First-principles data

Within HSE06, Rb2GeCl2F4 [I4/mmm] is found to have a formation energy of -2.39 eV per atom.
K2Pb2O3 [R-3m] was studied in r2SCAN, where its formation energy equals -1.37 eV per atom.
Zn4Si4Sb3As5 [P1] was studied in r2SCAN, where its formation energy equals -0.16 eV per atom.
Within r2SCAN, BaZnAsF [P4/nmm] is found to have a formation energy of -2.12 eV per atom.
orthorhombic lanthanum orthotantalate was studied in r2SCAN, where its formation energy equals -3.52 eV per atom.
barium titanium oxide [Pnma] was studied in r2SCAN, where its formation energy equals -3.40 eV per atom. In experiments on BaTiO3 (P4mm), the formation enthalpy is -1647 kJ/mol (298 K).
SrGeN2 [R-3m] was studied in r²SCAN+rVV10, where its formation energy equals -0.31 eV per atom.
Sc2Mg [I4/mmm] was studied in r2SCAN, where its formation energy equals -0.03 eV per atom.
Within r2SCAN, Pd5InSe [P4/mmm] is found to have a formation energy of -0.41 eV per atom.
Within r2SCAN, LaPb [Pmmm] is found to have a formation energy of -0.74 eV per atom.
Within r²SCAN+rVV10, PdAs [P63/mmc] is found to have a formation energy of -0.30 eV per atom.
Within r2SCAN, Ta2V3Ga [Amm2] is found to have a formation energy of -0.22 eV per atom.